DFT results

## interstitial O atom near the interface of Al2O3 with Al0.25Ga0.75N(0001), 4.8 Å into the Al0.25Ga0.75N from interface 1, the Ga face, (0001), of Al0.25Ga0.75N against Al2O3, bonded to 2 Al + 2 Ga at charge +2, bonded to 3 Al at charge -2
r²SCAN results
remark: one site in one model; includes a wider rearrangement of the stack; the defect moves or rebonds away from this site; the same calculation in HSE06 missed its lab check
U_eff = E(q+1) + E(q−1) − 2E(q) at q = +1: -0.46 eV
U_eff = E(q+1) + E(q−1) − 2E(q) at q = 0: 2.40 eV
U_eff = E(q+1) + E(q−1) − 2E(q) at q = -1: -0.75 eV

## interstitial oxygen close to the interface of SiO2 with the (11-20) face of 4H-SiC, 1.1 Å into the 4H-SiC from interface 2, bonded to 2 Si at charge 0, bonded to 2 Si at charge -2
r²SCAN results
remark: one site in one model; its rebonding leaves an atom further out short of a bond; the defect moves or rebonds away from this site; not converged with the cell's size; its depth differs with its charge; the same calculation in HSE06 missed its lab check
U_eff = E(q+1) + E(q−1) − 2E(q) at q = -1: 0.81 eV

## interstitial gallium near the interface between amorphous Al2O3 and the underlying amorphous InGa3Zn2O8, 1.3 Å into the amorphous InGa3Zn2O8 from interface 1, bonded to 4 O at charge +3, bonded to 1 Ga + 3 O at charge +1
HISS results
remark: one site in one model; includes a wider rearrangement of the stack; the defect moves or rebonds away from this site; not converged with the cell's size; an unsure charge correction; the same calculation in HSE06 missed its lab check
U_eff = E(q+1) + E(q−1) − 2E(q) at q = +2: -2.39 eV

## an N vacancy near the interface of Si2N2O on Si(001), 0.2 Å into the Si from interface 1, at a site bonded to 3 Si
r²SCAN results
remark: one site in one model; the defect moves or rebonds away from this site; the same calculation in HSE06 missed its lab check
U_eff = E(q+1) + E(q−1) − 2E(q) at q = 0: 0.19 eV

## interstitial nitrogen near the interface between amorphous HfO2 and the underlying amorphous InGaZn4O7, 0.6 Å into the amorphous HfO2 from interface 2, bonded to 3 O at charge +5, bonded to 1 Hf + 1 In + 1 O + 1 Zn at charge -1
TASK results
remark: one site in one model; includes a wider rearrangement of the stack; its depth differs with its charge; the same calculation in HSE06 missed its lab check
U_eff = E(q+1) + E(q−1) − 2E(q) at q = +1: 0.90 eV

## interstitial O near the interface of amorphous Al2O3 on amorphous SiO2, 2.6 Å into the amorphous Al2O3 from interface 1, bonded to 1 Al + 1 Si at charge +1, bonded to 1 Al + 1 Si at charge -2
TASK results
remark: one site in one model; includes a wider rearrangement of the stack; the defect moves or rebonds away from this site; not converged with the cell's size; its depth differs with its charge; the same calculation in HSE06 missed its lab check
U_eff = E(q+1) + E(q−1) − 2E(q) at q = 0: -0.58 eV

## a Ga vacancy near the interface of SiO2 on the polar faces of GaN, 6.0 Å into the GaN from interface 1, the Ga face, (0001), of GaN against SiO2, at a site bonded to 4 N
TASK results
remark: one site in one model; the defect moves or rebonds away from this site; not converged with the cell's size; an unsure charge correction; the same calculation in HSE06 missed its lab check
U_eff = E(q+1) + E(q−1) − 2E(q) at q = +3: 1.05 eV
U_eff = E(q+1) + E(q−1) − 2E(q) at q = +2: -0.23 eV

## N dopant at the O site of amorphous Ga-Zn-O with cation ratio Ga:Zn = 5:1, averaged across sites
HSE06 (relaxed in HSE06) results
remark: a learned potential made the glass; not checked against measurements, and a related check on crystals missed
correlation energy U: 0.02 eV

## As on In's site near the interface of HfO2 on In-terminated InAs(001), 3.5 Å into the InAs from interface 2, the lower cation-terminated (001) face of InAs against HfO2, at a site bonded to 4 As
r²SCAN results
remark: one site in one model; the same calculation in HSE06 missed its lab check
U_eff = E(q+1) + E(q−1) − 2E(q) at q = +1: -0.03 eV
U_eff = E(q+1) + E(q−1) − 2E(q) at q = 0: 0.87 eV

## N on O's site near the interface of amorphous Al2O3 on amorphous InGaZn4O7, 2.2 Å into the amorphous InGaZn4O7 from interface 1, at a site bonded to 4 Zn
HISS results
remark: one site in one model; the same calculation in HSE06 missed its lab check
U_eff = E(q+1) + E(q−1) − 2E(q) at q = 0: 1.19 eV

## H_i close to the Si(001)–Al2O3 boundary, 7.9 Å deep on the Si side of interface 2, lower Si(001)/Al2O3, 2 Si bonds at q = +1, 1 Si bonds at q = -1
TASK results
remark: one site in one model; its depth differs with its charge; the same calculation in HSE06 missed its lab check
U_eff = E(q+1) + E(q−1) − 2E(q) at q = 0: -0.10 eV

## interstitial C near the interface of Si4O5N2 on Si(001), 0.7 Å into the Si from interface 2, bonded to 1 H + 3 Si at charge +2, bonded to 3 Si at charge -2
TASK results
remark: one site in one model; includes a wider rearrangement of the stack; its rebonding leaves an atom further out short of a bond; not converged with the cell's size; the same calculation in HSE06 missed its lab check
U_eff = E(q+1) + E(q−1) − 2E(q) at q = -1: 0.11 eV

## interstitial H near the interface of GeO2 on Ge(111), 5.8 Å into the amorphous GeO2 from interface 1, bonded to 1 O at charge +1, bonded to 1 O at charge -1
TASK results
remark: one site in one model; includes a wider rearrangement of the stack; the H stays a proton, with its electrons on the stack's own atoms; its depth differs with its charge; the same calculation in HSE06 missed its lab check
U_eff = E(q+1) + E(q−1) − 2E(q) at q = 0: -0.34 eV

## near-interface V_As in a pseudomorphic In0.5Al0.5As/In0.5Ga0.5As(001) heterostructure, in the In0.5Ga0.5As, 9.5 Å away from interface 2, site bonded to 2 gallium and 2 indium atoms
HISS results
remark: one site in one model; the same calculation in HSE06 missed its lab check
U_eff = E(q+1) + E(q−1) − 2E(q) at q = +2: -0.57 eV
U_eff = E(q+1) + E(q−1) − 2E(q) at q = +1: 1.39 eV

## a C vacancy near the interface of Al2O3 on 4H-SiC(0001), 5.9 Å into the 4H-SiC from interface 2, the C face, (000-1), of 4H-SiC against Al2O3, at a site bonded to 4 Si
r²SCAN results
remark: one site in one model; the same calculation in HSE06 missed its lab check
U_eff = E(q+1) + E(q−1) − 2E(q) at q = +1: 0.24 eV
U_eff = E(q+1) + E(q−1) − 2E(q) at q = 0: 0.96 eV
U_eff = E(q+1) + E(q−1) − 2E(q) at q = -1: 0.04 eV

## regular Si atom (as a self-trapping site) near the interface of amorphous HfO2 on amorphous SiO2, layer: amorphous SiO2, distance from interface 1: 2.9 Å, bonded atoms: 4 O
HISS results
remark: one site in one model; a nearby site is lower; not converged with the cell's size; the same calculation in HSE06 missed its lab check
U_eff = E(q+1) + E(q−1) − 2E(q) at q = -1: -0.49 eV

## an Al vacancy near the interface of pseudomorphic Al0.25Ga0.75N on GaN(0001), 6.1 Å into the Al0.25Ga0.75N from interface 2, the N face, (000-1), of GaN against Al0.25Ga0.75N, at a site bonded to 4 N
HSE06 results
remark: one site in one model; this method missed its lab check
U_eff = E(q+1) + E(q−1) − 2E(q) at q = -1: 0.39 eV
U_eff = E(q+1) + E(q−1) − 2E(q) at q = -2: 0.31 eV

## interstitial O near the interface of amorphous HfO2 on amorphous InGa3Zn2O8, 0.1 Å into the amorphous HfO2 from interface 2, bonded to 1 Hf + 2 O at charge +2, bonded to 2 Hf + 1 In at charge -2
TASK results
remark: one site in one model; not converged with the cell's size; the same calculation in HSE06 missed its lab check
U_eff = E(q+1) + E(q−1) − 2E(q) at q = -1: -0.47 eV

## interstitial oxygen near the interface between amorphous La2O3 and the underlying amorphous SiO2, layer: amorphous La2O3, distance from interface 1: 3.2 Å, bonded atoms: 4 La + 1 O (charge +2), 4 La (charge -2)
HISS results
remark: one site in one model; includes a wider rearrangement of the stack; the defect moves or rebonds away from this site; not converged with the cell's size; the same calculation in HSE06 missed its lab check
U_eff = E(q+1) + E(q−1) − 2E(q) at q = +1: -1.17 eV

## amorphous indium gallium zinc oxide (In:Ga:Zn = 1:3:6 in atomic ratio) with interstitial oxygen, where at net charge 0 the defect is a peroxide dumbbell, its two O ends bound to Zn at 1.92/1.95/2.24 Å and 1.98/2.10 Å respectively
DD-PBE0 results
remark: a learned potential made the glass; not checked against measurements, and a related check on crystals missed; a single hole may be bound too weakly; one site in one model; includes a lasting rearrangement of the glass
correlation energy U: 0.08 eV

## near-interface V_O in a ZrO2/SiO2/Si(001) heterostructure, d = 0.1 Å on the amorphous ZrO2 side of interface 3 (second SiO2/ZrO2 interface), bonded to 1 Si and 2 Zr
HSE06 results
remark: one site in one model; a lower structure may be missing; this method missed its lab check
U_eff = E(q+1) + E(q−1) − 2E(q) at q = +1: -1.82 eV

## near-interface V_Al in a pseudomorphic Al0.5Ga0.5N/GaN(0001) heterostructure, Ga-polar (0001) GaN/Al0.5Ga0.5N interface 1, 4.1 Å into the Al0.5Ga0.5N, site with 4 N bonds
TASK results
remark: one site in one model; the defect moves or rebonds away from this site; a broken-symmetry spin state; the same calculation in HSE06 missed its lab check
U_eff = E(q+1) + E(q−1) − 2E(q) at q = +1: 0.23 eV

## H_i near the a-Al2O3/bixbyite In2O3(001) interface, 0.9 Å into the bixbyite In2O3 from interface 1, bonded to 1 O at charge +1, bonded to 1 Al + 1 In at charge -1
HISS results
remark: one site in one model; includes a wider rearrangement of the stack; its depth differs with its charge; the same calculation in HSE06 missed its lab check
U_eff = E(q+1) + E(q−1) − 2E(q) at q = 0: -4.99 eV

## N dopant at the O site of amorphous In-Zn-O with cation ratio In:Zn = 5:1, averaged across sites
HISS results
remark: a learned potential made the glass; not checked against measurements, and a related check on crystals missed; a single hole may be bound too weakly
correlation energy U: 0.15 eV